1. ordered InAs$_{0.75}$P$_{0.25}$ in Pmm2: HSE06 calculated band gap 0.64 eV
2. Sr$_{2}$Ti$_{3}$O$_{8}$ in Cmm2: HSEsol calculated band gap 3.13 eV
3. CaSi7N10 in Pc: HSE06 calculated band gap 5.12 eV
4. Cs$_{3}$AgSe$_{2}$ in R$\bar{3}$c: DD-r2SCANH with spin-orbit coupling calculated band gap 3.74 eV